{"compound": "amorphous indium gallium oxide with an atomic In:Ga ratio of 3:1", "system": "O atom (neighbours Ga at 1.85 Å (which has 3 O), In at 2.23 Å (5 O), In at 2.27 Å (6 O); 3.12 Å from the defect) at an O vacancy with one H 2.6 Å away (charge 0; as H on metal; the missing O was bonded to 2 In and 1 Ga; the metals nearest to the vacant site are Ga at 1.9 Å, In at 2.3 Å, In at 2.3 Å, Ga at 3.0 Å and In at 3.4 Å)", "method": "LAK on r²SCAN geometries", "remark": "not checked against measurements; a learned potential made the glass; this form is never the stable one in HSE06", "isotropic ¹⁷O hyperfine constant a_iso [MHz]": -49.9, "smallest-magnitude principal value of the ¹⁷O hyperfine tensor [MHz]": -35.3, "intermediate-magnitude principal component of the oxygen-17 hyperfine interaction [MHz]": -36.1, "largest-magnitude principal value of the ¹⁷O hyperfine tensor [MHz]": -78.4}
{"compound": "amorphous indium zinc oxide with an atomic In:Zn ratio of 1:1", "system": "O atom (neighbours Zn at 1.99 Å (which has 4 O), Zn at 2.01 Å (4 O), In at 2.01 Å (3 O); 3.89 Å from the defect) at an O vacancy holding one H (charge 0; as H on metal; the missing O was bonded to 1 In and 2 Zn; nearest metals Zn at 1.6 Å, In at 2.1 Å, Zn at 2.3 Å, In at 2.9 Å and Zn at 3.4 Å)", "method": "r²SCAN", "remark": "not checked against measurements; a learned potential made the glass; this form is never the stable one in HSE06", "isotropic ¹⁷O hyperfine constant a_iso [MHz]": -20.8, "smallest-magnitude principal value of the ¹⁷O hyperfine tensor [MHz]": -8.2, "intermediate-magnitude principal component of the oxygen-17 hyperfine interaction [MHz]": -8.8, "largest-magnitude principal value of the ¹⁷O hyperfine tensor [MHz]": -45.5}
{"compound": "amorphous oxide with a metal composition of In:Ga:Zn = 2:1:2", "system": "O atom (neighbours Zn at 1.91 Å (which has 3 O), In at 2.23 Å (6 O), In at 2.24 Å (6 O); 2.44 Å from the defect) at an O vacancy with one H 3.3 Å away (charge 0; as H on metal; the missing O was bonded to 1 In, 1 Ga and 1 Zn; the metals nearest to the vacant site are In at 1.7 Å, Zn at 2.1 Å, In at 2.2 Å, Ga at 3.4 Å and In at 3.5 Å)", "method": "LAK on r²SCAN geometries", "remark": "not checked against measurements; a learned potential made the glass; this form is never the stable one in HSE06", "isotropic ¹⁷O hyperfine constant a_iso [MHz]": -29.9, "smallest-magnitude principal value of the ¹⁷O hyperfine tensor [MHz]": -20.7, "intermediate-magnitude principal component of the oxygen-17 hyperfine interaction [MHz]": -20.8, "largest-magnitude principal value of the ¹⁷O hyperfine tensor [MHz]": -48.2}
{"compound": "amorphous indium gallium oxide with an atomic In:Ga ratio of 2:1", "system": "O atom (neighbours Ga at 1.97 Å (which has 5 O), Ga at 1.99 Å (4 O), In at 2.20 Å (5 O), In at 2.48 Å (5 O), In at 2.55 Å (6 O); 2.31 Å from the defect) at an O vacancy with one H 2.7 Å away (charge 0; as H on metal; the missing O was bonded to 2 In and 2 Ga; the metals nearest to the vacant site are In at 1.9 Å, Ga at 2.1 Å, In at 2.2 Å, Ga at 2.5 Å and Ga at 3.6 Å)", "method": "LAK on r²SCAN geometries", "remark": "not checked against measurements; a learned potential made the glass; this form is never the stable one in HSE06", "isotropic ¹⁷O hyperfine constant a_iso [MHz]": -58.0, "smallest-magnitude principal value of the ¹⁷O hyperfine tensor [MHz]": -42.1, "intermediate-magnitude principal component of the oxygen-17 hyperfine interaction [MHz]": -42.3, "largest-magnitude principal value of the ¹⁷O hyperfine tensor [MHz]": -89.7}
{"compound": "amorphous oxide with a metal composition of In:Ga:Zn = 3:1:2", "system": "O atom (neighbours Ga at 1.85 Å (which has 4 O), In at 2.13 Å (3 O), In at 2.14 Å (5 O); 3.47 Å from the defect) at an O vacancy holding one H (charge 0; as H on metal; the missing O was bonded to 2 In and 1 Ga; nearest metals Ga at 1.8 Å, In at 2.4 Å, In at 2.5 Å, Ga at 3.1 Å and Zn at 3.2 Å)", "method": "LAK on r²SCAN geometries", "remark": "not checked against measurements; a learned potential made the glass; it may ionize in a larger cell; this form is never the stable one in HSE06", "isotropic ¹⁷O hyperfine constant a_iso [MHz]": -101, "smallest-magnitude principal value of the ¹⁷O hyperfine tensor [MHz]": -92.0, "intermediate-magnitude principal component of the oxygen-17 hyperfine interaction [MHz]": -92.0, "largest-magnitude principal value of the ¹⁷O hyperfine tensor [MHz]": -119}
{"compound": "amorphous indium gallium oxide with an atomic In:Ga ratio of 1:1", "system": "O atom (neighbours Ga at 1.86 Å (which has 4 O), In at 2.20 Å (6 O), In at 2.30 Å (3 O), In at 2.56 Å (6 O); 5.27 Å from the defect) at an O vacancy holding one H (charge 0; as H on metal; the missing O was bonded to 3 In and 1 Ga; nearest metals Ga at 2.1 Å, In at 2.5 Å, In at 2.7 Å, In at 3.2 Å and In at 3.2 Å)", "method": "LAK on r²SCAN geometries", "remark": "not checked against measurements; a learned potential made the glass; this form is never the stable one in HSE06", "isotropic ¹⁷O hyperfine constant a_iso [MHz]": -43.7, "smallest-magnitude principal value of the ¹⁷O hyperfine tensor [MHz]": -34.5, "intermediate-magnitude principal component of the oxygen-17 hyperfine interaction [MHz]": -34.7, "largest-magnitude principal value of the ¹⁷O hyperfine tensor [MHz]": -61.9}
{"compound": "amorphous indium zinc oxide with an atomic In:Zn ratio of 1:2", "system": "O atom (neighbours In at 2.10 Å (which has 4 O), Zn at 2.10 Å (4 O), In at 2.14 Å (5 O), In at 2.59 Å (5 O); 2.38 Å from the defect) at an O vacancy with one H 2.4 Å away (charge 0; as H on metal; the missing O was bonded to 2 In and 1 Zn; the metals nearest to the vacant site are In at 1.8 Å, Zn at 1.8 Å, In at 2.4 Å, In at 3.1 Å and Zn at 3.7 Å)", "method": "HSE06 on r²SCAN geometries", "remark": "not checked against measurements; a learned potential made the glass; this form is never the stable one in HSE06", "isotropic ¹⁷O hyperfine constant a_iso [MHz]": -49.1, "smallest-magnitude principal value of the ¹⁷O hyperfine tensor [MHz]": -39.5, "intermediate-magnitude principal component of the oxygen-17 hyperfine interaction [MHz]": -40.6, "largest-magnitude principal value of the ¹⁷O hyperfine tensor [MHz]": -67.3}
{"compound": "a-InGaZnO4 at a low density of 5.53 g/cm³", "system": "O atom (neighbours Zn at 1.89 Å (which has 4 O), In at 2.08 Å (6 O), In at 2.10 Å (5 O); 2.71 Å from the defect) at an O vacancy with one H 2.1 Å away (charge 0; as H on metal; the missing O was bonded to 2 In and 1 Zn; the metals nearest to the vacant site are In at 2.1 Å, In at 2.1 Å, Zn at 2.4 Å, Zn at 3.6 Å and Zn at 3.6 Å)", "method": "r²SCAN", "remark": "not checked against measurements; a learned potential made the glass; the structure isn't a minimum in HSE06; it may ionize in a larger cell; this form is never the stable one in HSE06", "isotropic ¹⁷O hyperfine constant a_iso [MHz]": -37.1, "smallest-magnitude principal value of the ¹⁷O hyperfine tensor [MHz]": -29.9, "intermediate-magnitude principal component of the oxygen-17 hyperfine interaction [MHz]": -30.4, "largest-magnitude principal value of the ¹⁷O hyperfine tensor [MHz]": -51.0}
{"compound": "amorphous In-Ga-Zn oxide (In:Ga:Zn = 1:1:2)", "system": "O atom (neighbours Zn at 1.95 Å (which has 4 O), In at 2.16 Å (5 O), In at 2.17 Å (5 O); 3.26 Å from the defect) at an O vacancy with one H 3.6 Å away (charge 0; as H on metal; the missing O was bonded to 1 In, 1 Ga and 2 Zn; the metals nearest to the vacant site are In at 2.0 Å, In at 2.0 Å, Zn at 2.1 Å, Ga at 2.6 Å and Zn at 3.3 Å)", "method": "HSE06 on r²SCAN geometries", "remark": "not checked against measurements; a learned potential made the glass; it may ionize in a larger cell; this form is never the stable one in HSE06", "isotropic ¹⁷O hyperfine constant a_iso [MHz]": -89.0, "smallest-magnitude principal value of the ¹⁷O hyperfine tensor [MHz]": -81.0, "intermediate-magnitude principal component of the oxygen-17 hyperfine interaction [MHz]": -81.0, "largest-magnitude principal value of the ¹⁷O hyperfine tensor [MHz]": -106}
{"compound": "amorphous In-Ga oxide (In:Ga = 1:5)", "system": "O atom (neighbours Ga at 1.85 Å (which has 4 O), Ga at 1.89 Å (4 O), Ga at 1.94 Å (3 O); 3.32 Å from the defect) at an O vacancy with one H 2.1 Å away (charge 0; as H on metal; the missing O was bonded to 3 Ga; the metals nearest to the vacant site are Ga at 1.7 Å, Ga at 2.2 Å, Ga at 2.4 Å, Ga at 3.2 Å and Ga at 3.4 Å)", "method": "LAK on r²SCAN geometries", "remark": "not checked against measurements; a learned potential made the glass; this form is never the stable one in HSE06", "isotropic ¹⁷O hyperfine constant a_iso [MHz]": -89.0, "smallest-magnitude principal value of the ¹⁷O hyperfine tensor [MHz]": -78.0, "intermediate-magnitude principal component of the oxygen-17 hyperfine interaction [MHz]": -79.0, "largest-magnitude principal value of the ¹⁷O hyperfine tensor [MHz]": -110}
{"compound": "amorphous In-Ga-Zn oxide (In:Ga:Zn = 1:1:4)", "system": "O atom (neighbours Zn at 1.91 Å (which has 4 O), Zn at 1.93 Å (3 O), Zn at 2.16 Å (4 O), In at 2.22 Å (6 O); 2.67 Å from the defect) at an O vacancy with one H 2.3 Å away (charge 0; as H on metal; the missing O was bonded to 1 In and 3 Zn; the metals nearest to the vacant site are Zn at 1.7 Å, Zn at 1.8 Å, Zn at 1.8 Å, In at 2.3 Å and Ga at 3.6 Å)", "method": "HSE06 on r²SCAN geometries", "remark": "not checked against measurements; a learned potential made the glass; it may ionize in a larger cell; this form is never the stable one in HSE06", "isotropic ¹⁷O hyperfine constant a_iso [MHz]": -9.6, "smallest-magnitude principal value of the ¹⁷O hyperfine tensor [MHz]": -1.0, "intermediate-magnitude principal component of the oxygen-17 hyperfine interaction [MHz]": -1.3, "largest-magnitude principal value of the ¹⁷O hyperfine tensor [MHz]": -26.4}
{"compound": "amorphous oxide with a metal composition of In:Ga:Zn = 1:4:1", "system": "O atom (neighbours Ga at 1.78 Å (which has 3 O), Zn at 1.94 Å (5 O), Zn at 2.03 Å (5 O); 3.08 Å from the defect) at an O vacancy holding one H (charge 0; as H on metal; the missing O was bonded to 1 In and 2 Ga; nearest metals Ga at 1.7 Å, In at 2.2 Å, Ga at 2.9 Å, Ga at 3.2 Å and Ga at 3.6 Å)", "method": "HSE06 on r²SCAN geometries", "remark": "not checked against measurements; a learned potential made the glass; it may ionize in a larger cell; this form is never the stable one in HSE06", "isotropic ¹⁷O hyperfine constant a_iso [MHz]": -42.7, "smallest-magnitude principal value of the ¹⁷O hyperfine tensor [MHz]": -25.5, "intermediate-magnitude principal component of the oxygen-17 hyperfine interaction [MHz]": -25.9, "largest-magnitude principal value of the ¹⁷O hyperfine tensor [MHz]": -76.8}